Calculated properties

r2SCAN on HSE06 geometries predicts that a nearest-neighbor Sc_Hf–Si_Hf pair in ordered Hf0.5Zr0.5O2 (space group Pc, #7) (polar orthorhombic phase, Hf and Zr in alternate (001) planes, charge 0, spin 1/2, about C1 symmetry, nucleus: Zr with 7 O at 2.01 to 2.50 Å, 2.5 Å from the atom with the most spin) (remark: a lower, rearranged state exists) has a quadrupolar coupling constant of ⁹¹Zr of -61.8 MHz and a ∫(ρ↑ − ρ↓) dV over the atom's Voronoi cell of -0.004 electrons.
PBEsol on HSE06 geometries gives Ca on Zr's site next to a vacancy of O in monoclinic ZrO2 (space group P21/c) (charge -1, spin 1/2, on the O site with 3 Zr at a mean 2.09 Å, about C1 symmetry, nucleus: Zr with 6 O at 2.04 to 2.26 Å, with the most spin) (remark: not checked against measurements) a quadrupolar coupling constant of ⁹¹Zr of -48.8 MHz.